First-principles data

We ran PBEsol ΔSCF on r2SCAN+rVV10 geometries on a surface Zr atom (bonded to 6 O; 1.3 Å below the adsorbate-free surface's top heavy atom) beside the adsorbed product of the step O-H* + (O)2Zr(NMe2)2* → (O)3Zr(NMe2)* + HNMe2 (earlier: Zr(NMe2)4 binds at O-H and loses NMe2 as HNMe2, then the grafted group loses NMe2 as HNMe2 to another O-H) on hydroxylated monoclinic ZrO$_2$ ($\bar{1}$11) facet with 4.5 μ-OH groups per nm² (adsorbed at a surface density of 0.75 × 10¹⁴ per cm²) (remark: its lab check passed, but had no case like this; its calibration, in a metal, may not carry over; the product may have lower forms; less sure, as electrons probably drifted into a level that the hole pulls down; less sure for a transition metal in a compound) and found that its Zr 3d5/2 binding energy (referenced to the vacuum level of the adsorbate-free surface, calibrated to one measured line) is 186.07 eV.

When a Zr atom (in C9H24N3Zr; bonded to 3 N, and to 2 N of the surface) of the adsorbed product of the step N-H* + Zr(NEtMe)4 → N-Zr(NEtMe)3* + HNEtMe on β-Si$_3$N$_4$ (0001) with surface densities of 6.0 nm⁻² for NH$_2$ and 6.0 nm⁻² for NH (adsorbed at a surface density of 0.67 × 10¹⁴ per cm²) is calculated with r2SCAN ΔSCF on r2SCAN+rVV10 geometries (remark: its lab check passed, but had no case like this; its calibration, in a metal, may not carry over; the product may have lower forms; less sure for a transition metal in a compound), the Zr 3d5/2 binding energy (referenced to the vacuum level of the adsorbate-free surface, calibrated to one measured line) is 184.30 eV.

When a Zr atom (in C9H17N2Zr; bonded to 2 N and 5 C, and to 2 O of the surface) of the adsorbed product of the step O-H* + ZrCp(NMe2)3 → O-Zr(C5H5)(NMe2)2* + HNMe2 on hydroxyl-terminated monoclinic HfO$_2$ ($\bar{1}$11) (terminal OH: 2.3 nm⁻², bridging OH: 2.3 nm⁻², H$_2$O: 2.3 nm⁻²) (adsorbed at a surface density of 0.76 × 10¹⁴ per cm²) is calculated with PBEsol ΔSCF on r2SCAN+rVV10 geometries (remark: its lab check passed, but had no case like this; its calibration, in a metal, may not carry over; the product may have lower forms; less sure for a transition metal in a compound), the Zr 3d5/2 binding energy (referenced to the vacuum level of the adsorbate-free surface, calibrated to one measured line) is 185.15 eV.